First-principles data

compound	symmetry	case	theory	remark	result
otherwise clean Si(001)-2×1, with its top layer of Ge	-	reaction SbH* → Sb* + H* (decomposition of an adsorbed fragment; the group's H moves to a surface Ge atom that is bonded to its site) bridging neighbouring atoms of two dimers in one row (Ge and Ge), 2.36 nm² cell	rev-vdW-DF2//r2SCAN+rVV10	not checked against measurements	reaction energy (to the product, at the best site found) -0.95 eV
InGaZnO4 (amorphous, low density, 5.53 g/cm³)	-	Ga atom (neighbours O at 1.84, 1.84, 1.84 and 1.85 Å; nearest metal Zn at 2.98 Å; 3.2 Å from the defect) at interstitial H (charge +1; as a hydroxyl; nearest metals In at 2.7 Å, In at 2.8 Å, In at 3.0 Å, Ga at 3.2 Å and Ga at 3.3 Å)	r2SCAN ΔSCF	not checked against measurements; a learned potential made the glass; includes a lasting rearrangement of the glass; without the cell's charged background, about 0.2 eV higher per unit of positive charge	Ga 2p core-level binding energy shift relative to the Ga average in the defect-free film 0.09 eV
C	Fd-3m	Ag on C's site, charge -1, spin 1, about C3v symmetry, nucleus: C with 4 C at 1.50 to 1.57 Å, 2.56 Å from the atom with the most spin, mean of 6 alike	r2SCAN on HSE06 geometries	in a test radical the isotropic part was over 25% off the all-electron value	isotropic ¹³C hyperfine coupling constant -7.61 MHz; b(¹³C) (where A∥ = a + 2b) 0.59 MHz
the reaction iPr-amd* → CH3CH(CH3)NCCH3* + CH3CH(CH3)N* on Al/Cu-terminated η2-CuAl(001) (axes b < c < a)	-	iPr-amd: N,N'-diisopropylacetamidinate	rev-vdW-DF2	this method missed its lab check	energy barrier for the surface reaction from the adsorbed initial state 1.14 eV
H2O on Cl-precovered Mo(110) (8.9 Cl/nm²)	-	1.12 nm² cell	rev-vdW-DF2	this method missed its lab check on clean surfaces	Ead (negative = bound) -0.16 eV
NiCl2(10-14) with one added NiCl2 unit	-	reaction Ni* + 2 Cl* + 2 C2H6(g) → Ni(C2H5)2(g) + 2 HCl(g) at the added Ni atom (originally bonded to 4 Cl), 1.44 nm² cell	HSE06-D3(BJ)//r2SCAN+rVV10	r2SCAN+rVV10 missed its lab check on which materials etch	net reaction energy per atom removed 4.86 eV
Cu at the coincidence interface of Ir(111) with TiN(001)	-	one solute atom per 1.02 nm², matched at 16:11 surface cells, rotated by 4.3°, TiN strained by 3.6% and 0.3%	RPBE	not checked against measurements; an idealized interface, with no sites tried inside the TiN	E_seg at the most favorable segregation site, relative to a substitutional site in bulk Ir (negative if bound) -0.39 eV
ferroelectric lithium niobate	-	vanadium atom occupying a Nb lattice site	HSE06	less sure for a partly filled d or f shell; the host's gap is unsure; this method missed its lab check	charge-state transition level (0/−1) referenced to the VBM 3.18 eV; charge-state transition level (0/−1) under the CBM 1.95 eV; charge-state transition level (−1/−2) referenced to the VBM 3.49 eV; charge-state transition level (−1/−2) under the CBM 1.64 eV; charge-state transition level (−2/−3) referenced to the VBM 4.63 eV; charge-state transition level (−2/−3) under the CBM 0.50 eV
a-Ga-Zn-O (cation ratio Ga:Zn = 1:1)	-	O atom (of a hydroxyl; neighbours Ga at 1.88 Å (which has 4 O), Zn at 1.94 Å (4 O); H at 0.981 Å; 0.98 Å from the defect) at interstitial H (charge +1; as a hydroxyl; nearest metals Zn at 2.3 Å, Zn at 2.3 Å, Ga at 2.4 Å, Zn at 2.5 Å and Ga at 3.0 Å)	LAK with a full core hole on r2SCAN geometries	such values missed their lab check; a learned potential made the glass	oxygen K-edge absorption threshold shift ΔE relative to the same atom in the absence of the defect 2.07 eV; O K-edge XAS centroid shift vs. the same atom in the defect-free structure 1.30 eV
reaction H2* → 2 H* on Al/Rh-terminated RhAl(110) precovered with 6.9 Cl per nm²	-	1.01 nm² cell	harmonic transition-state theory on r2SCAN+rVV10//rev-vdW-DF2	the same calculation in rev-vdW-DF2 missed its lab check on clean surfaces' barriers	log10(kf/s⁻¹) at 200 °C 13.0; log10(kf/s⁻¹) at 300 °C 13.1; log10(kf/s⁻¹) at 400 °C 13.1; log10 of the reverse rate coefficient in s⁻¹ per surface site at 300 °C, for unit coverages of the reacting species 8.5
beta-Ga2O3	C2/m	Zn on Ga's site next to interstitial Li, charge +1, spin 1/2, on the Ga site with 4 O at a mean 1.84 Å, about C1 symmetry, nucleus: Ga with 6 O at 1.92 to 2.08 Å, 2.01 Å from the atom with the most spin	DD-PBE0 on HSE06 geometries	the isotropic part lacks core polarization	gallium-69 contact hyperfine constant -49.3 MHz; axial hyperfine coupling constant b of ⁶⁹Ga (with A∥ = a + 2b) -0.19 MHz
unterminated wurtzite-phase ZnO(10-10)	-	recoil ejection of Zn from the surface, kick along the outward normal to the Zn atom, which has 4 Zn-O bonds to the surface and lies 0.84 Å below the highest atom, 1.34 nm² cell at 0 K, one trajectory after a recoil of 14.72 eV	r2SCAN molecular dynamics	-	upward displacement of the Zn atom at 8.18 fs 0.53 Å; upward displacement of the Zn atom at 16.66 fs 1.07 Å; upward displacement of the Zn atom at 23.97 fs 1.52 Å; upward displacement of the Zn atom at 33.31 fs 2.06 Å; upward displacement of the Zn atom at 41.88 fs 2.50 Å; upward displacement of the Zn atom at 53.62 fs 3.03 Å
reaction iPr-amd* → CH3CH(CH3)NCCH3* + CH3CH(CH3)N* on Al-terminated Ni2Al3(10-11)	-	iPr-amd: N,N'-diisopropylacetamidinate	rev-vdW-DF2	not checked against measurements	energy of reaction with all species adsorbed separately -0.87 eV
SiO2 (silica)	P42/mnm, tetragonal	rutile-type structure, in tension along [110], other stresses relaxed	r2SCAN	past the first instability in r2SCAN	strain energy at 20% tensile strain 269.5 meV/atom
amorphous In-Ga oxide (In:Ga = 1:2)	-	In atom (neighbours O at 2.08, 2.08, 2.11, 2.12 and 2.24 Å; nearest metal Ga at 2.91 Å; 2.49 Å from the defect) at an O vacancy (charge +2; the missing O was bonded to 2 In and 1 Ga; nearest metals Ga at 2.2 Å, In at 2.5 Å, Ga at 2.5 Å, In at 2.9 Å and In at 3.5 Å)	r2SCAN ΔSCF	not checked against measurements; a learned potential made the glass; without the cell's charged background, about 0.2 eV higher per unit of positive charge	In 3d core-level binding energy shift relative to the In average in the defect-free film -0.17 eV
gaseous SiH2F	-	name: fluorosilyl radical	binary-encounter-Bethe (BEB) theory on G0W0 levels//ωB97X-D3(BJ)	this method missed its lab check	peak total electron-impact ionisation cross-section 4.94 Å²
β-Si3N4(10-10) with 4.5 × 10¹⁴ NH2/cm² and 4.5 × 10¹⁴ NH/cm²	-	etch step (*N)SiF3 + HF(g) + H2O(g) → *NH + H2O(g) + SiF4(g) (HF breaking the last Si-N back bond, with H2O as the proton's relay; once the site has reacted with 2 HF; the site also has a dative bond to *NH2), 1.32 nm² cell	HSE06-D3(BJ)//r2SCAN+rVV10	not checked against measurements	total binding energy of the two coadsorbed reactants relative to the free molecules and surface (negative if bound) -1.45 eV; reaction energy from separated reactants to separated products -0.24 eV; ΔE (separated reactants → adsorbed products) -1.75 eV; total desorption energy of the two gaseous products 1.51 eV
clean (10-10) surface of AlN	-	C atom (in C2H5; bonded to 2 H and C, and to Al of the surface) of the adsorbed product of the step ZnEt2 → ZnEt* + Et*, coverage 1.08 per nm²	HSE06 ΔSCF on r2SCAN+rVV10 geometries	its lab check passed, but had no case like this; the product may have lower forms	EB(C 1s) (adsorbate-free surface E_vac = 0, calibrated to one experimental line) 288.34 eV
aminated m-HfO2(001) with 3.8 bridging NH2/nm² and 3.8 bridging OH/nm²	-	surface Hf atom (bonded to 6 O, and to F of the adsorbate; 1.6 Å below the adsorbate-free surface's top heavy atom) beside reacted WF6 (split into F5H2NW (with NH2 from the slab, on Hf and O) and F (on Hf)), coverage 0.95 per nm²	PBEsol ΔSCF on r2SCAN+rVV10 geometries	its lab check passed, but had no case like this; the surface is metastable, as it has a lower form; its calibration, in a metal, may not carry over; other products may be lower; less sure for a transition metal in a compound	EB(Hf 4f7/2) (adsorbate-free surface E_vac = 0, calibrated to one experimental line) 20.82 eV
zinc-blende GaAs	F-43m	Ga on As's site next to Si on As's site, charge 0, spin 1/2, about C1 symmetry, nucleus: As with 4 Ga at 2.45 to 2.47 Å, 4.04 Å from the atom with the most spin	r2SCAN on HSE06 geometries	sensitive to the k-mesh; the isotropic part lacks core polarization; in a test radical the isotropic part was over 25% off the all-electron value	Fermi contact hyperfine constant of ⁷⁵As 39.1 MHz; axial component T of the As-75 hyperfine tensor (A∥ = a_iso + 2T) 22.9 MHz
HfO2:Gd (Pca2₁, 12.5% cation-site substitution, 3.12% of O sites vacant for charge balance)	-	(001) film at -2% biaxial strain, one quasi-random Hf28Gd4O62 cell, uniform polarization reversal with the polar and spacer layers swapping roles	r2SCAN	the same calculation in r2SCAN+rVV10 missed its lab check; includes an atom's hop to another site; real films switch at far lower fields	intrinsic coercive field from the maximum slope of the switching path, forward 11.1 MV/cm; backward intrinsic coercive field (maximum-slope estimate from the switching path) 3.3 MV/cm
bare Ni(111)	-	etch step CH3Cl(g) → CH3 (on 3 Ni) + Cl (on 3 Ni) (CH3Cl breaking its C-Cl bond), 0.83 nm² cell	rev-vdW-DF2//r2SCAN+rVV10	not checked against measurements	Ea from the adsorbed state 0.51 eV; ETS relative to the separated reactants 0.05 eV; reverse activation barrier, Ea,rev 1.91 eV; effective barrier, defined as the largest rise from any state to a later state 0.51 eV
Si3H8* → SiH3SiH2SiH2* + H* on the Si-terminated tetragonal MoSi2(112) surface with 1.8 C6H6/nm² preadsorbed	-	1.65 nm² cell	r2SCAN+rVV10//rev-vdW-DF2	the same calculation in rev-vdW-DF2 missed its lab check on clean surfaces' barriers	energy barrier for the surface reaction from the adsorbed initial state 0.74 eV
amorphous In-Ga oxide (In:Ga = 3:1)	-	In atom (with a share of the trapped electrons; neighbours O at 2.06, 2.12, 2.18 and 2.38 Å; nearest metal In at 2.71 Å; 3.91 Å from the defect) at interstitial H (charge -1; as a hydroxyl; nearest metals In at 2.4 Å, Ga at 2.6 Å, In at 2.6 Å, In at 2.7 Å and In at 2.8 Å)	HSE06 ΔSCF on r2SCAN geometries	not checked against measurements; a learned potential made the glass; it may ionize in a larger cell; metals trap two of the electrons, and in HSE06 such forms are almost never as stable as charge +1; without the cell's charged background, about 0.2 eV higher per unit of positive charge	In 3d core-level binding energy shift relative to the In average in the defect-free film -0.96 eV